Relaxed structures from a DFT study of these cases:
- cleavage on the (110) plane of V (Im-3m)
- the (110) surface of V (Im-3m); cut between atomic planes 2.11 Å apart

They can include metastable forms, forms that only their symmetry keeps from distorting, and reference structures, such as a clean host or a free molecule. Many lattices were held, and may come from another functional. Learned potentials proposed many of the starting structures, and made any amorphous part.

A slab (8 V atoms), relaxed in r2SCAN with the first 2 atoms held:
8
Lattice="2.5829 0 0 -0.861 2.4352 0 0 0 27.3" pbc="T T F"
V 0 0 12.577
V 0.861 1.218 14.686
V 0.861 1.218 6.396
V 0 0 8.373
V 0.861 1.218 10.473
V 0 0 16.79
V 0.861 1.218 18.889
V 0 0 20.866

A slab (8 V atoms, net moment 2.4 μB), relaxed in r2SCAN with the first 2 atoms held:
8
Lattice="2.5829 0 0 -0.861 2.4352 0 0 0 27.3" pbc="T T F"
V 0 0 12.577
V 0.861 1.217 14.686
V 0.872 1.232 6.36
V 0.006 0.007 8.358
V 0.861 1.217 10.477
V -0.861 2.435 16.787
V 0.867 1.225 18.906
V 0.011 0.015 20.903
